Calculations on Ca2BiO2(AsO4) (Cmc21) with r²SCAN yield a one-dimensional rms displacement of Ca atoms at 298 K of 0.096 Å, a one-dimensional rms displacement of Bi atoms at 298 K of 0.083 Å, a one-dimensional rms displacement of As atoms at 298 K of 0.081 Å and a one-dimensional rms displacement of O atoms at 298 K of 0.105 Å.

Calculations on CdZnSeS (P3m1) with HSE yield a high-frequency dielectric constant of 5.53, an optical index n of 2.35, a birefringence δ of 0.031, a reflectivity below the band gap of 0.163 and an electronic part of the polarisability (αel) of 13.8 Å³ per formula unit.

With r²SCAN with spin–orbit coupling, we obtain for Ag3TaTe4 (P-43m) a S (undoped, τ ∝ 1/DOS, 900 K) of 661 μV/K.

With r²SCAN, we obtain for LiHSeO3 (P212121) a max. longitudinal piezo coefficient e of 0.03 C/m2, a maximum longitudinal piezoelectric coefficient d33* of 0.9 pC/N, a maximum shear piezoelectric response d_shear of 6.1 pC/N, a hydrostatic charge coefficient dh (absolute value) of 0.0 pC/N, a (k_t²)_max of 0.1 % and a maximum thickness-shear-mode (TSM) coupling coefficient k² of 0.6 %.

With r²SCAN, we obtain for AlCr4S8 (F-43m) (remark: without LO-TO splitting) a highest Γ-point phonon frequency of 420 cm-1.

With r²SCAN, we obtain for In2BP3O12 (P63/m) a wavenumber shift per unit pressure of the highest-lying mode of 7.7 cm-1/GPa, a mode Grüneisen parameter γ of the highest optical phonon of 0.37, a lowest mode Grüneisen parameter γi, excluding modes below 50 cm-1 of -1.6 and a bulk modulus of 67 GPa.

Calculations on Rb2PtH6 (Fm-3m) with r²SCAN yield an average phonon frequency of the Rb atoms of 73 cm-1, an average phonon frequency of the Pt atoms of 92 cm-1 and an average phonon frequency of the H atoms of 1124 cm-1.

With r²SCAN with spin–orbit coupling, we obtain for electrons in LaAg(CO3)2 (C2/c) a Seebeck coefficient α for a doping density of 1e+18/cm³ at 600 K of -563 μV/K, a Seebeck coefficient α for a doping density of 1e+19/cm³ at 600 K of -366 μV/K, a Seebeck coefficient α for a doping density of 1e+20/cm³ at 600 K of -179 μV/K and a Seebeck coefficient α for a doping density of 1e+21/cm³ at 600 K of -45 μV/K.